Task: estimate the r2SCAN result for La4In2O (I4/mmm).
Answer: shear modulus 27 GPa and Young's modulus 69 GPa

Q: What does r2SCAN give for Ca2HoZn3 (P4/mmm)?
A: The shear modulus is 28 GPa and the Young's modulus is 70 GPa.

Q: What does r2SCAN give for hexagonal Ba3WN3 (P63/m)?
A: The shear modulus is 23 GPa and the Young's modulus is 58 GPa.

Q: What does r2SCAN give for orthorhombic Ti2AlSi3 (Amm2)?
A: The shear modulus is 108 GPa and the Young's modulus is 256 GPa.

Task: estimate the r2SCAN result for hexagonal LiSiB (P63mc).
Answer: shear modulus 132 GPa and Young's modulus 290 GPa

Q: What does r2SCAN give for tetragonal AcRh2Sn2 (P4/nmm)?
A: The shear modulus is 30 GPa and the Young's modulus is 82 GPa.

Q: What does r2SCAN give for hexagonal Pd6BeSb2 (P-62m)?
A: The shear modulus is 48 GPa and the Young's modulus is 129 GPa.

Task: estimate the r2SCAN result for cubic HfRu3B (Pm-3m).
Answer: shear modulus 157 GPa and Young's modulus 392 GPa

Task: estimate the r2SCAN+rVV10 result for ZrAuIn (F-43m).
Answer: shear modulus 57 GPa and Young's modulus 149 GPa

Q: What does r2SCAN give for orthorhombic Pr3Cu4Si4 (Immm)?
A: The shear modulus is 63 GPa and the Young's modulus is 158 GPa.

Task: estimate the r2SCAN+rVV10 result for orthorhombic CrOF (Pmmn).
Answer: shear modulus 62 GPa and Young's modulus 148 GPa

Q: What does r2SCAN give for orthorhombic Ca5Sb2Te2 (Cmce)?
A: The shear modulus is 23 GPa and the Young's modulus is 58 GPa.

Task: estimate the r2SCAN+rVV10 result for monoclinic Sr2Bi2O2Se3 (C2/m).
Answer: shear modulus 25 GPa and Young's modulus 63 GPa

Q: What does r2SCAN+rVV10 give for monoclinic K2TeSe3 (P21/c)?
A: The shear modulus is 6 GPa and the Young's modulus is 16 GPa.

Task: estimate the r2SCAN+rVV10 result for tetragonal PbTe2 (I4/mcm).
Answer: shear modulus 18 GPa and Young's modulus 46 GPa

Task: estimate the r2SCAN result for tetragonal Ti5FeSb2 (I4/mcm).
Answer: shear modulus 60 GPa and Young's modulus 155 GPa

Task: estimate the r2SCAN result for AgZnInTe3 (I-42d).
Answer: shear modulus 17 GPa and Young's modulus 45 GPa

Q: What does r2SCAN give for tetragonal Pd5AlSe2 (I4/mmm)?
A: The shear modulus is 23 GPa and the Young's modulus is 58 GPa.

Task: estimate the r2SCAN result for elpasolite Cs2LiTmCl6.
Answer: shear modulus 13 GPa and Young's modulus 32 GPa

Q: What does r2SCAN+rVV10 give for monoclinic Mg2CdSe3 (Cc)?
A: The shear modulus is 16 GPa and the Young's modulus is 44 GPa.

Task: estimate the r2SCAN result for cubic KEuIrH6 (F-43m).
Answer: shear modulus 21 GPa and Young's modulus 54 GPa

Task: estimate the r2SCAN+rVV10 result for Sc2MoO6 (P42/mnm).
Answer: shear modulus 88 GPa and Young's modulus 230 GPa

Q: What does r2SCAN give for tetragonal CuHg2GaS4 (I-42m)?
A: The shear modulus is 22 GPa and the Young's modulus is 60 GPa.

Task: estimate the r2SCAN+D4 result for Rh3Al4 (R-3m).
Answer: shear modulus 76 GPa and Young's modulus 199 GPa

Q: What does r2SCAN+U give for monoclinic ZnNiSi2O6 (C2/c)?
A: The shear modulus is 63 GPa and the Young's modulus is 158 GPa.

Task: estimate the r2SCAN result for orthorhombic Dy2O2(CO3) (Cmcm).
Answer: shear modulus 60 GPa and Young's modulus 158 GPa

Task: estimate the r2SCAN result for monoclinic Sc3Se2S2 (C2/m).
Answer: shear modulus 47 GPa and Young's modulus 114 GPa

Task: estimate the r2SCAN result for monoclinic CuAsO4 (C2/c).
Answer: shear modulus 23 GPa and Young's modulus 56 GPa

Q: What does r2SCAN give for Hf4GaC2 (Cmcm)?
A: The shear modulus is 118 GPa and the Young's modulus is 288 GPa.

Task: estimate the r2SCAN+U+rVV10 result for tetragonal FeTiSbO6 (P42nm).
Answer: shear modulus 108 GPa and Young's modulus 278 GPa

Task: estimate the r2SCAN result for trigonal Ta4MoC4 (P3m1).
Answer: shear modulus 169.7 GPa and Young's modulus 430 GPa

Q: What does r2SCAN give for hexagonal SrAgP (P63/mmc)?
A: The shear modulus is 39 GPa and the Young's modulus is 98 GPa.